## amorphous Si3N4 with 4.3 F and 4.3 NH per nm², surface N atom (bonded to 3 Si; 3.1 Å below the surface's top heavy atom)
PBEsol ΔSCF on r2SCAN+rVV10 geometries results
remark: its lab check passed, but had no case like this; one small patch, and a learned potential made the glass; the surface is metastable, as it has a lower form
N 1s binding energy (referenced to the vacuum level, calibrated to one measured line): 402.28 eV

## amorphous In-Zn-O with In:Zn = 5:1, interstitial H (charge +1)
DFT (r2SCAN) results
remark: not checked against measurements; a learned potential made the glass; without the cell's charged background, about 0.2 eV higher per unit of positive charge; with the core hole its sign may differ
defect-induced change in the average initial-state 1s binding energy of the same non-hydroxyl oxygen atoms within 4 Å of the defect (mean across 8 sites): 0.08 eV
initial-state O 1s ⟨EB(with defect) − EB(without defect)⟩ over the same non-OH O atoms within 4 Å of the defect (minimum of 8 sites): -0.03 eV
initial-state O 1s BE shift (avg. over non-OH O within 4 Å of the defect vs. same atoms without it, max. of 8 sites): 0.15 eV

## α-cristobalite SiO2(101) with 4.9 single silanols per nm², etch step (*O)3Si(OH) + HCOOH(g) → (*O)2Si(OCHO)(OH) + *OH (HCOOH breaking the Si-O back bond), 1.63 nm² cell
r2SCAN+rVV10 results
Si-O distance at the transition state (a bond that the reaction forms): 1.73 Å
O-H distance at the transition state (a bond that the reaction forms): 1.00 Å
scissile O–H bond length in the transition structure: 1.65 Å
scissile Si–O bond length in the transition structure: 2.23 Å

## a-InGaZnO (In:Ga:Zn = 1:3:6), In atom (neighbours O at 2.03, 2.13, 2.23 and 2.26 Å; nearest metal Zn at 2.82 Å; 2.15 Å from the defect) with the most spin in its sphere at an O vacancy (charge +1; the missing O was bonded to 1 In, 1 Ga and 1 Zn; nearest metals In at 2.1 Å, Ga at 2.2 Å, Zn at 2.4 Å, Zn at 3.2 Å and Ga at 3.2 Å)
HSE06 on r2SCAN geometries results
remark: a learned potential made the glass; it may ionize in a larger cell; this form is never the stable one in HSE06
site-projected s spin magnetisation (PAW sphere): 0.173 electrons
l = 1 projected spin population in the atom's PAW augmentation sphere: 0.086 electrons
d-orbital spin population in the atom's PAW sphere: 0.004 electrons

## the gas-phase dissociative electron attachment e⁻ + ZrCl3(NSi2H6) → ZrCl3 + NSi2H6⁻
r2SCAN-D4//ωB97X-D3(BJ) results
remark: not checked against measurements
thermochemical threshold at 0 K: 1.59 eV

## Al5Mo (space group R-3c), 0.2 at.% excess Mo
PBEsol + transition-state theory with r2SCAN vibrations results
remark: the same calculation in r2SCAN missed its lab check on diffusion in compounds; a lower path may exist
Arrhenius activation energy of the basal-plane mass-transport diffusion coefficient of complete formula units (not a tracer coefficient) at 300 °C: 2.11 eV
common logarithm of the basal-plane net-transport diffusivity (not the tracer value) of whole formula units in cm²/s at 100 °C: -31.6
common logarithm of the basal-plane net-transport diffusivity (not the tracer value) of whole formula units in cm²/s at 300 °C: -21.7
common logarithm of the basal-plane net-transport diffusivity (not the tracer value) of whole formula units in cm²/s at 400 °C: -18.9

## Si dangling bond (backed by two Si and one O) with P in place of the Si near the interface of Al2O3 on Si(001), 0.6 Å inside the Si from interface 1, where its top (001) surface meets Al2O3
TASK results
remark: one site in one model; the defect moves or rebonds away from this site; the same calculation in HSE06 missed its lab check
(-1/-2) charge transition level above the Si VBM: 0.41 eV

## an isolated pair of neutral Al and Ta atoms, lowest electronic state found, head-on collision, by centre-of-mass energy
scalar-relativistic CCSD(T) results
remark: not checked against measurements; lacks spin-orbit coupling, which matters here; less sure, as one determinant describes the pair poorly
classical turning point at 1 eV: 1.953 Å
classical turning point at 3 eV: 1.811 Å

## wurtzite-type AlN with gadolinium substituted on 33.3% of the cation sites, (0001) layer biaxially strained by +3%, one Al32Gd16N48 quasirandom cell, no configurational averaging
r2SCAN+rVV10 results
average Bader charge of Al: 2.47 e
average Bader charge of Gd: 1.87 e
average Bader charge of N: -2.27 e

## wurtzite AlN (space group P63mc), Y on Al's site next to a vacancy of Al, net spin 2 μB at charge -1 and 1 μB at charge -2, in a metastable form at charge -2
DD-r2SCAN results
remark: such values missed their lab check
photon energy of vertical emission on electron capture at charge -1, if radiative: 2.80 eV
vertical defect-to-conduction-band transition energy, initial charge -2: 4.48 eV
vertical emission energy for radiative hole capture at charge state -2: 2.17 eV
E_abs for hole photoemission to the valence band from q = -1 (vertical): 3.84 eV

## α-aluminum oxide (space group R-3c, rhombohedral), Co on the Al site, charge 0, atom: O with 3 Al at 1.86 to 1.98 Å and 1 Co at 1.93 Å, 1.9 Å from the defect
DFT (r2SCAN) results
ground-state Bader charge of O: -1.50 e
change in O Bader charge relative to the perfect crystal: 0.17 e

## O (interstitial) at a grain boundary in RuAl (CsCl prototype, asymmetric Σ75, (3 -4 0)/(2 -11 10), 52.2°), rank 66 among 127 sites, lowest MLIP energy first, solute density 0.75 nm⁻²
PBEsol + Landauer transport results
remark: the same calculation in r2SCAN missed its lab check on pure metals' clean boundaries
additional specific resistance due to the solute: 0.015 fΩ m²
area-specific resistance: 1.29 fΩ m²
mean electron reflectivity seen from the (3 -4 0) grain: 63.8 %
mean electron reflectivity seen from the (2 -11 10) grain: 63.9 %
G/A (Landauer): 0.4933 ×10¹⁵ S/m²

## amorphous InGaZnO4 (cooled at 3 K/ps), O atom (bonded to 1 In and 2 Ga; 3.24 Å from the defect) at an O vacancy (charge 0; the missing O was bonded to 1 In, 1 Ga and 2 Zn; nearest metals Zn at 1.4 Å, Zn at 1.7 Å, In at 2.3 Å, Ga at 2.7 Å and Ga at 3.1 Å)
HSE06 on r2SCAN geometries results
remark: such values missed their lab check; a learned potential made the glass; includes a lasting rearrangement of the glass
C_Q(¹⁷O): 3.82 MHz

## cod adsorbed on Cu(111), cod: 1,5-cyclooctadiene
optB88-vdW//rev-vdW-DF2 results
remark: the same calculation in rev-vdW-DF2 missed its lab check on binding energies
harmonic ΔG_ads at 200 °C, 10 Pa: 0.37 eV
harmonic ΔG_ads at 300 °C, 10 Pa: 0.61 eV
harmonic ΔG_ads at 400 °C, 10 Pa: 0.86 eV

## amorphous In-Ga-Zn oxide (In:Ga:Zn = 4:2:3), In atom (bonded to 5 O; 3.13 Å from the defect) at interstitial H (charge -1; as H on metal; nearest metals Zn at 1.6 Å, In at 1.9 Å, In at 2.4 Å, In at 3.1 Å and In at 3.2 Å)
DFT (r2SCAN) results
remark: such values missed their lab check, which had only other elements; a learned potential made the glass; usually not the lowest form at this charge; includes a lasting rearrangement of the glass
¹¹⁵In nuclear quadrupole coupling constant (C_Q): 136 MHz
EFG asymmetry parameter η: 0.44

## gas-phase ion-pair formation e⁻ + Zr(NH2)(NMe2) → Zr(NH2)⁺ + NMe2⁻ + e⁻
PBE0-D3(BJ)//ωB97X-D3(BJ) results
remark: not checked against measurements; a ground state's spin is unsure
thermochemical threshold at 0 K: 9.32 eV